Calculated properties

Compound & Symmetry & Case & Functional & Remark & Surface formation energy [J/m²] \\
\hline
orthorhombic PtGa & Pnma & (011) slab & r²SCAN & - & 1.1 \\
Si2B7P7 & R3m & (10-17) surface & r²SCAN & may be polar & 1.9 \\
Li2Zn2InGa5As8 & Pmm2 & (100) surface & PBEsol & - & 0.6 \\
monoclinic ordered Mg0.5Hg0.25Zn0.25Sb & Pc & (001) slab & r²SCAN & - & 0.4 \\
HfTiO4 & P2/c & (11-1) surface & r²SCAN & - & 1.2 \\
tetragonal ScGa2Al & P4/mmm & (221) slab & r²SCAN & - & 1.2 \\
WH2 & P63mc & (11-23) surface & r²SCAN & - & 0.4 \\
tetragonal ordered Ag4Br0.5Cl0.5 & P4/nmm & (001) slab & r²SCAN+rVV10 & - & 0.2 \\
HgSn8 & Pmm2 & (301) surface & r²SCAN+rVV10 & may be polar & 0.7 \\
orthorhombic CsNbB2O6 & Pmn2_1 & (010) slab & r²SCAN & - & 0.4 \\
rhombohedral Ti3B4C & R-3m & (01-15) slab & r²SCAN & - & 3.3 \\
monoclinic ordered HgAs1.5P0.5 & C2 & (111) slab & r²SCAN & may be polar & 0.4 \\
monoclinic ordered Cd0.375Zn0.625Br2 & C2 & (121) slab & r²SCAN+rVV10 & - & 0.2 \\
tetragonal Ba5PdHf4O14 & P4/m & (130) slab & r²SCAN+rVV10 & - & 1.5 \\
cubic LaAcAl2O6 & Fm-3m & (110) slab, alternative slab cut & r²SCAN & may be polar & 4.4 \\
Ti4N3 & C2/m & (001) surface & r²SCAN & - & 2.3 \\
monoclinic K2SnSi3O9·H2O & P2_1/c & (001) slab & r²SCAN & - & 0.7 \\
trigonal ordered PtSe1.5S0.5 & P-3m1 & (01-13) slab & r²SCAN+rVV10 & - & 1.1 \\
tetragonal BaPd5Sb4 & I-4 & (100) slab & r²SCAN & - & 0.6 \\
orthorhombic LaOSe & Cmce & (100) slab & r²SCAN & - & 0.5 \\
Ca5Hg6O11 & Cmcm & (113) surface & r²SCAN & may be polar & 0.7 \\
triclinic NdAc3Be4O10 & P1 & (-111) slab & r²SCAN & - & 1.2 \\
monoclinic BaSiO3 (barium metasilicate) & C2/c & (11-1) slab & r²SCAN & - & 0.6 \\
Hg2Ge2AsP3 & C2 & (40-1) surface & r²SCAN & - & 0.6 \\
tetragonal Cs2SnCl4 & I4/mmm & (210) slab & r²SCAN+rVV10 & - & 0.1 \\
tetragonal Pt8Te & I4/mmm & (101) slab & r²SCAN+rVV10 & - & 1.4 \\
Sc2Zr & Cmcm & (311) surface & r²SCAN & - & 1.4 \\
tetragonal Bi8TiF6 & P4/nmm & (101) slab & r²SCAN & - & 0.1 \\
monoclinic Ge(TeO3)2 & P2_1/c & (11-1) slab & r²SCAN+rVV10 & - & 0.8 \\
cubic NdN (neodymium(III) nitride) & Fm-3m & (100) slab & r²SCAN & - & 0.9 \\
cubic Sr2AlNbO6 (strontium aluminum niobate) & Fm-3m & (311) slab & r²SCAN & - & 1.4 \\
tetragonal Hf2Co2SnTe & P-4m2 & (100) slab, treated as non-magnetic & r²SCAN+rVV10 & may be polar & 2.2 \\